{"compound": "BiTeCl", "system": "sheet", "method": "SCAN", "remark": "doubtful", "EA [eV]": 4.08}
{"compound": "FeAu3", "space_group": "Pm-3m", "method": "PBEsol", "remark": "not the ground state; doubtful", "mean carrier speed at the Fermi energy [10⁵ m/s]": 2.010}